Simulation summary

Crystal & Symmetry & Theory & Remark & Result \\
\hline
film of orthorhombic ZrO$_{2}$(100) on rhombohedral Ga$_{2}$O$_{3}$(01$\bar{1}$2) & - & r2SCAN+rVV10 & - & ideal work of separation (W$_{sep}$) 2.44 J m⁻²; shortest nearest-neighbour distance across the interface 1.92 Å; interface dipole potential -0.0298 eV \\
film of cubic TaC(100) on rhombohedral CaCN$_{2}$(01$\bar{1}$2) & - & r2SCAN+rVV10 & - & shortest nearest-neighbour distance across the interface 2.35 Å; interface dipole potential 0.926 eV \\
cubic BaF$_{2}$(111) covered by cubic Al(111) & - & r2SCAN+rVV10 with HSE06 band edges & this method failed a lab check: a barrier's change between two metals on one substrate & n-type barrier height 2.33 eV; p-type barrier height 6.51 eV \\
P4/mmm MnIr(101) on R-3c Al2O3(01-12), fit 2 & - & r2SCAN+rVV10 with HSE06 band edges & this method failed a lab check: a barrier's change between two metals on one substrate & n-type barrier height 4.04 eV; p-type barrier height 4.15 eV \\
film of cubic NaCl(100) on cubic Cu$_{3}$VSe$_{4}$(100) & - & r2SCAN+rVV10 & - & shortest nearest-neighbour distance across the interface 2.43 Å \\
(0001)-oriented trigonal Zn$_{2}$Cr$_{7}$Se$_{3}$S$_{6}$ surface & No. 162 & r2SCAN meta-GGA & - & surface energy γ 0.83 J m⁻² \\
film of trigonal MgCl$_{2}$(0001) on TiO$_{2}$(101) [I4$_{1}$/amd] & - & r2SCAN+rVV10 & - & ideal work of separation (W$_{sep}$) 0.211 J m⁻²; shortest nearest-neighbour distance across the interface 2.89 Å; interface dipole potential -0.0647 eV \\
cubic NaF(100) covered by rhombohedral LiPb(11$\bar{2}$0), fit 2 & - & r2SCAN+rVV10 with HSE06 band edges & this method failed a lab check: a barrier's change between two metals on one substrate & n-type barrier height 2.04 eV; p-type barrier height 6.80 eV \\
W2O5 & P-1 & r2SCAN meta-GGA & - & D$_{calc}$ 9.14 g cm⁻³; cohesive energy per atom 6.52 eV atom⁻¹; DOS at E$_{F}$ 0.177 per eV per atom \\
film of hexagonal Ru(0001) on cubic CdO(100) & - & r2SCAN+rVV10 & - & shortest nearest-neighbour distance across the interface 2.25 Å; interface dipole potential 1.45 eV \\
a-Al$_{2}$O$_{3}$ with an Ir$_{3}$Pt metal gate & - & r2SCAN meta-GGA & a learned potential made the glass & workfunction of the detached gate metal 5.27 eV; unrelaxed interfacial separation energy per unit area 1.27 J m⁻² \\
a-ZrO$_{2}$ with a Hf$_{3}$Pt metal gate & - & r2SCAN meta-GGA & a learned potential made the glass & workfunction of the detached gate metal 3.64 eV; unrelaxed interfacial separation energy per unit area 4.42 J m⁻² \\